DFT results

MoW2S3O6 (Cmmm)
functional: PBE
remark: doubtful: the cell and its end members may not have kept one structure
alloy formation enthalpy from the Cmmm parent compounds W2MoO9 and W2MoS9: 220.5 meV per atom